Computed values

At the r2SCAN-L level, Sn substituting for Ge in MnIrCoGe (F-43m) (25% Sn) shows a density of states within about 0.4 eV of the Fermi level of 0.288 states/eV per atom, a spin polarisation near the Fermi level of 88.02 %, a net spin moment of the cell of 20.01 μB and a largest spin moment on one atom of 3.481 μB.